We ran HSE06@PBE on a Ga₃NO₃(0001) slab in P6₃/m, hexagonal (7.8 Å film) and found that its electron affinity is 4.25 eV.

We ran DFT-r2SCAN on the (010) surface of Cd2HgSTe2 in Imm2 (4.5 Å film) and found that its electron affinity is 4.15 eV.

When a thin film exposing the (001) face of PbF₂ (about 8 Å thick) is calculated with DFT-HSE06, the electron affinity is 1.67 eV.

We ran DFT-PBEsol on a Cd₃SSeTe(010) slab in Imm2, orthorhombic (6.6 Å film) and found that its electron affinity is 4.23 eV.

We ran DFT-r2SCAN on the (11-20) surface of Ga2NP in P3m1 (3.5 Å film) and found that its electron affinity is 3.06 eV.

We ran r2SCAN+rVV10 on an ordered Mg₀.₈Cd₀.₂S(100) slab in I-4m2, tetragonal (6.0 Å film) and found that its electron affinity is 3.15 eV.

We ran DFT-r2SCAN on the (10-10) surface of MgZnO2 in R-3m (4.3 Å film) and found that its electron affinity is 3.00 eV.

When a WSiC₂(11-20) slab in R3m, rhombohedral (6.2 Å film) is calculated with DFT-PBE, the electron affinity is 4.59 eV.

We ran DFT-PBE on the (11-20) surface of InAlPSb in R3m (6.4 Å film) and found that its electron affinity is 4.75 eV.

We ran vdW-DF-cx on a 2D form of MoSSe in P-3m1, trigonal (2 layers) (remark: doubtful) and found that its electron affinity is 5.03 eV.

We ran PBE+D3 on a theta-Al₂O₃(001) slab (21.9 Å film) and found that its electron affinity is 3.72 eV. When Al2O3 (amorphous) is measured, the electron affinity is 3 eV.

We ran WC on an ordered GaP₀.₈As₀.₂(010) slab in Cm, monoclinic (5.9 Å film) and found that its electron affinity is 4.94 eV.

When a 2D form of CaHBr in P4/nmm, tetragonal (1 layer) is calculated with PBEsol+D3(BJ), the electron affinity is 2.86 eV.

When the (010) surface of Ga3PAs2 in Imm2 (17.8 Å film) is calculated with rVV10, the electron affinity is 4.16 eV.

When a 2D form of MoWS₂Se₂ in Pm, monoclinic (3 layers) is calculated with PBE+D3(BJ), the electron affinity is 4.09 eV.

We ran HSE06@PBE on an Al₂In₂PAs₃(010) slab in Cm, monoclinic (10.2 Å film) and found that its electron affinity is 4.05 eV.

We ran HSE06@PBE on Cd at the In position (site 4 of 4) in a sheet of ordered InSe₀.₇₅S₀.₂₅ (6.25% Cd) and found that its electron affinity is 5.61 eV.

When a RbO(100) slab in Immm, orthorhombic (10.4 Å film) is calculated with WC, the electron affinity is 1.02 eV.

When a WZ InP(11-20) slab (4.2 Å film) is calculated with DFT-PBE, the electron affinity is 3.56 eV. As measured, InP (F-43m) has an electron affinity of 4.35 eV.

When a SnAg₂BaS₄(010) slab in I222, orthorhombic (10.7 Å film) is calculated with WC, the electron affinity is 4.26 eV.

We ran WC on an AlB₂N₃(100) slab in I-4m2, tetragonal (6.8 Å film) and found that its electron affinity is 4.02 eV.

We ran DFT-r2SCAN on an In₂Y₃N₅(11-20) slab in R-3m, rhombohedral (3.4 Å film) and found that its electron affinity is 2.77 eV.

When the (10-10) surface of Li3N in P6/mmm (12.5 Å film) is calculated with DFT-PBEsol, the electron affinity is 1.90 eV.

When the (0001) surface of SnO2 in P3221 (8.5 Å film) is calculated with DFT-PBE, the electron affinity is 5.70 eV. In the lab, SnO2 (P42/mnm) shows an electron affinity of 5 eV.

When a h-ScN(11-20) slab in P6₃/mmc, hexagonal (9.2 Å film) is calculated with DFT-PBE, the electron affinity is 2.21 eV.

We ran vdW-DF2 on a 2D form of GaAlTeSe (remark: doubtful) and found that its electron affinity is 3.53 eV.

When a beta-Si₃N₄(0001) slab (4.4 Å film) is calculated with RPBE, the electron affinity is 4.38 eV. Experimentally, Si3N4 (amorphous) has an electron affinity of 2.1 eV.

We ran MS2 on the (010) surface of In3Al2GaP3As3 in Cm (6.1 Å film) and found that its electron affinity is 4.75 eV.

We ran HSE06@PBE on a 2D form of CdCl₂ in R-3m, rhombohedral (5 layers) and found that its electron affinity is 4.06 eV.

We ran DFT-HSE06 on a ScInCu₂O₄(11-20) slab in P-3m1, trigonal (8.1 Å film) and found that its electron affinity is 3.19 eV.

We ran DFT-PBEsol on an AlInPAs(11-20) slab in R3m, rhombohedral (8.2 Å film) and found that its electron affinity is 4.13 eV.

When a Ga₂InAs₃(100) slab in Imm2, orthorhombic (8.2 Å film) is calculated with PBE+D3(BJ), the electron affinity is 3.85 eV.